Relaxed structures from a DFT study of SiI2CH3 adsorbed on Mo/Si-terminated tetragonal MoSi2(110)

They can include metastable forms and reference structures, such as a clean host or a free molecule. Learned potentials proposed many of the starting structures, and made any amorphous part.

A slab (CH3I2Mo28Si57), relaxed in rev-vdW-DF2 with the first 42 atoms held:
91
Lattice="12.0174 0 0 -6.0044 10.4182 0 0 0 25" pbc="T T F"
Si 10.746 0.245 6
Mo 8.155 0.744 6
Si 5.564 1.243 6
Si 3.021 1.733 6
Mo 0.43 2.232 6
Si 9.857 2.732 6
Si 7.314 3.222 6
Mo 4.723 3.721 6
Si 2.132 4.22 6
Si -0.411 4.71 6
Mo -3.002 5.209 6
Si 6.424 5.708 6
Si 3.881 6.198 6
Mo 1.29 6.697 6
Si -1.301 7.197 6
Si -3.844 7.686 6
Mo 5.583 8.186 6
Si 2.992 8.685 6
Si 0.449 9.175 6
Mo -2.142 9.674 6
Si -4.733 10.173 6
Mo 0 0 8.274
Si 9.426 0.499 8.274
Si 6.884 0.989 8.274
Mo 4.293 1.488 8.274
Si 1.702 1.988 8.274
Si -0.841 2.477 8.274
Mo 8.585 2.977 8.274
Si 5.994 3.476 8.274
Si 3.451 3.966 8.274
Mo 0.86 4.465 8.274
Si -1.731 4.964 8.274
Si 7.744 5.454 8.274
Mo 5.153 5.953 8.274
Si 2.562 6.452 8.274
Si 0.019 6.942 8.274
Mo -2.572 7.441 8.274
Si 6.854 7.941 8.274
Si 4.312 8.431 8.274
Mo 1.721 8.93 8.274
Si -0.871 9.429 8.274
Si -3.413 9.919 8.274
Mo 8.152 0.72 10.548
Mo 0.431 2.249 10.531
Mo 4.728 3.723 10.507
Mo -3.002 5.224 10.537
Si 3.899 6.198 10.545
Mo 1.296 6.697 10.507
Si -1.322 7.207 10.539
Mo 5.584 8.187 10.519
Mo -2.153 9.672 10.51
Si 10.742 0.248 10.584
Si 5.566 1.244 10.571
Si 3.019 1.739 10.563
Si 9.854 2.724 10.578
Si 7.318 3.217 10.572
Si 2.14 4.219 10.575
Si -0.416 4.705 10.574
Si 6.434 5.707 10.572
Si -3.857 7.695 10.578
Si 3.004 8.678 10.566
Si 0.441 9.171 10.558
Si -4.737 10.178 10.568
Mo 0.001 0 12.723
Mo 4.289 1.491 12.714
Mo 8.581 2.966 12.729
Mo 5.163 5.957 12.713
Si 2.622 6.461 12.749
Si -0.024 6.907 12.68
Si 1.675 1.976 12.844
Si 5.978 3.487 12.824
Si 3.503 3.962 12.808
Mo 0.886 4.506 12.769
Si -1.778 4.923 12.834
Mo -2.534 7.463 12.77
Si 6.833 7.944 12.84
Mo 1.66 8.845 12.79
Si -0.882 9.486 12.782
Si -3.404 9.95 12.814
Si 9.372 0.474 12.893
Si 6.907 0.98 12.874
Si -0.798 2.464 12.853
Si 7.787 5.457 12.864
Si 4.342 8.43 12.867
Si 1.071 8.057 15.049
I 1.239 5.277 15.518
I -1.722 7.783 15.523
C 1.525 8.588 16.805
H 2.616 8.491 16.922
H 1.259 9.651 16.917
H 1.025 8.003 17.588

A slab (CH3I2Mo28Si57), relaxed in rev-vdW-DF2 with the first 42 atoms held:
91
Lattice="12.0174 0 0 -6.0044 10.4182 0 0 0 25" pbc="T T F"
Si 10.746 0.245 6
Mo 8.155 0.744 6
Si 5.564 1.243 6
Si 3.021 1.733 6
Mo 0.43 2.232 6
Si 9.857 2.732 6
Si 7.314 3.222 6
Mo 4.723 3.721 6
Si 2.132 4.22 6
Si -0.411 4.71 6
Mo -3.002 5.209 6
Si 6.424 5.708 6
Si 3.881 6.198 6
Mo 1.29 6.697 6
Si -1.301 7.197 6
Si -3.844 7.686 6
Mo 5.583 8.186 6
Si 2.992 8.685 6
Si 0.449 9.175 6
Mo -2.142 9.674 6
Si -4.733 10.173 6
Mo 0 0 8.274
Si 9.426 0.499 8.274
Si 6.884 0.989 8.274
Mo 4.293 1.488 8.274
Si 1.702 1.988 8.274
Si -0.841 2.477 8.274
Mo 8.585 2.977 8.274
Si 5.994 3.476 8.274
Si 3.451 3.966 8.274
Mo 0.86 4.465 8.274
Si -1.731 4.964 8.274
Si 7.744 5.454 8.274
Mo 5.153 5.953 8.274
Si 2.562 6.452 8.274
Si 0.019 6.942 8.274
Mo -2.572 7.441 8.274
Si 6.854 7.941 8.274
Si 4.312 8.431 8.274
Mo 1.721 8.93 8.274
Si -0.871 9.429 8.274
Si -3.413 9.919 8.274
Mo 8.158 0.74 10.512
Mo 0.429 2.223 10.526
Mo 4.725 3.735 10.527
Mo -2.992 5.212 10.523
Mo 1.288 6.7 10.527
Si -3.84 7.686 10.546
Mo 5.565 8.188 10.507
Mo -2.136 9.666 10.524
Si 10.738 0.247 10.571
Si 5.568 1.241 10.564
Si 3.026 1.741 10.562
Si 9.864 2.729 10.572
Si 7.317 3.214 10.565
Si 2.132 4.223 10.573
Si -0.413 4.71 10.581
Si 6.424 5.707 10.567
Si 3.873 6.2 10.572
Si -1.288 7.194 10.566
Si 2.984 8.685 10.565
Si 0.445 9.175 10.582
Si -4.733 10.176 10.567
Mo 4.299 1.497 12.713
Mo 8.589 2.961 12.717
Mo 0.862 4.472 12.727
Si 6.831 7.948 12.695
Mo 1.718 8.925 12.728
Si 9.412 0.485 12.832
Si 6.912 0.975 12.822
Si 1.698 2.034 12.813
Si -0.804 2.485 12.849
Si 5.98 3.442 12.811
Si 3.481 3.966 12.841
Si 7.776 5.395 12.8
Mo 5.199 5.965 12.772
Si 2.545 6.453 12.842
Mo -2.664 7.458 12.781
Si 4.306 8.433 12.808
Si -3.367 9.963 12.805
Mo -5.967 10.395 12.769
Si -1.765 4.967 12.881
Si 0.016 6.946 12.856
Si -0.912 9.435 12.876
Si -3.597 7.646 15.068
I 6.106 6.091 15.522
I -5.171 9.946 15.525
C -2.887 7.505 16.813
H -2.425 6.51 16.914
H -2.099 8.265 16.929
H -3.638 7.637 17.604
